Simulation summary

[r²SCAN] (1 0 2) Ta₄ZnB surface (P4/mcc): work function φ = 4.26 eV